Computed values

When Li4Mg [C2/m] (+3% biaxial strain in the (001) plane, other dimensions held) is calculated with rev-vdW-DF2, the density of states within about 0.2 eV of the Fermi level is 0.489 states/eV per atom, the energy relative to the unstrained cell is 4.496 meV/atom and the mean in-plane stress, positive in tension is 1.129 GPa.